1. As1 La2 N1 (P4/mmm, no. 123): PET-OMat-S (machine-learned potential) formation energy -1.10 eV per atom
2. Sc4YN5 (R-3m): DFT-PBE (remark: doubtful: it includes the strain energy of another functional's geometry) formation energy -1.91 eV per atom
3. As3 In4 P1 (P3m1, no. 156): DFT (r2SCAN) (remark: doubtful: it includes the strain energy of another functional's geometry) formation energy -0.38 eV per atom
4. C1 Na6 S1 (P-6m2, no. 187): SevenNet-l3i5 (machine-learned potential) formation energy 0.06 eV per atom
5. Al2 N5 Sc3 (I4/mmm, no. 139): DFT-PBE formation energy -1.47 eV per atom
6. Au2 Ga1 (I4/mmm, no. 139): LAK formation energy -0.01 eV per atom
7. Ge1 O6 Zr2 (C222, no. 21): vdW-DF-C09 formation energy -2.73 eV per atom
8. ZrHf2Nb2N5 (R3m): PET-OMAD-S (machine-learned potential) formation energy -1.64 eV per atom
9. PbSi5Ge6 (Pmm2): DFT (r2SCAN) (remark: doubtful: it includes the strain energy of another functional's geometry) formation energy 0.09 eV per atom
10. Pb2SrCaTi4O12 (I4/mmm): SevenNet-0 (machine-learned potential) formation energy -2.74 eV per atom
11. bridgmanite (MgSiO3) (Pnma): MACE-MPA-0+D3(BJ) (machine-learned potential) formation energy -2.88 eV per atom; vs experimental value: formation enthalpy = -1445.1 kJ/mol, or -2.9955 eV/atom (perovskite, 298.15 K)
12. Al4 Ga4 N5 P3 (Pm, no. 6): DFT-PBE formation energy -0.53 eV per atom
13. Fe1 Mn1 O3 (R-3, no. 148): PBE+rVV10L (remark: doubtful: it includes the strain energy of another functional's geometry) formation energy -1.58 eV per atom
14. Cl8 Pd1 Pt1 (Imm2, no. 44): PET-MAD-S 1.6 (machine-learned potential) formation energy -0.46 eV per atom
15. Ge3 Si1 Sn4 (P3m1, no. 156): rSCAN (remark: doubtful: it includes the strain energy of another functional's geometry) formation energy 0.07 eV per atom
16. Mg2 O6 Si1 Ti1 (Cm, no. 8): DFT (LDA) (remark: doubtful: it includes the strain energy of another functional's geometry) formation energy -3.12 eV per atom
17. K4 Mn1 O7 Si2 (P-1, no. 2): PBE+U formation energy -2.54 eV per atom
18. Ba1 P2 Pd2 (I4/mmm, no. 139), C2/m symmetry prior to optimization: DFT-PBEsol formation energy -0.85 eV per atom
19. Ga3 In5 Pd4 (P-43m, no. 215): AM05 (remark: doubtful: it includes the strain energy of another functional's geometry) formation energy -0.39 eV per atom
20. O5 Ru1 W1 (Amm2, no. 38): DFT (r2SCAN) (remark: doubtful: it includes the strain energy of another functional's geometry) formation energy -1.71 eV per atom
21. Pd2Pt3 (R-3m): SCAN (remark: doubtful: it includes the strain energy of another functional's geometry) formation energy -0.02 eV per atom
22. O7 Sn1 Zn6 (Imm2, no. 44): DFT-PBE formation energy -1.33 eV per atom
23. Pb2HfRuO6 (P4/mmm): DFT (r2SCAN) formation energy -1.90 eV per atom
24. Rb3NiCrO4 (Cmcm): PBE+U formation energy -1.49 eV per atom